Computed values

tetragonal Cu4TiS4 in I-42m
functional: GLLB-SC
me*: 0.83 m0